Calculated properties

| formula | space group | system | functional | remark | result | lab value |
|---|---|---|---|---|---|---|
| wurtzite-stannite Cu<sub>2</sub>CdGeSe<sub>4</sub>(010) slab | - | d<sub>slab</sub> = 13.7 Å | HSE06 | - | computed band gap 1.0 eV | bulk Cu2CdGeSe4 (orthorhombic, Pmn21): band gap = 1.2 eV |
| Ba6Ag5Ga | C2/m | neutral Ba vacancy (14-fold site), 24-atom cell | HSE06 | doubtful: the cell, or its vacuum, may be too small for this result | density of states within about 0.4 eV of the Fermi level 0.628 states/eV per atom | - |
| HfZr<sub>4</sub>N<sub>5</sub> | I4/mmm, tetragonal | Nb<sub>Zr</sub> (site 2 of 2), Nb doping level: 12.5% | r²SCAN | - | density of states within about 0.4 eV of the Fermi level 0.335 states/eV per atom | - |
| CdTe(010) slab | Pbca, orthorhombic | d<sub>slab</sub> = 9.2 Å | HSE06 | - | mean distance to the nearest neighbour 2.785 Å; distance between the film's outermost nuclei 7.189 Å; shortest distance between two atoms 2.770 Å | - |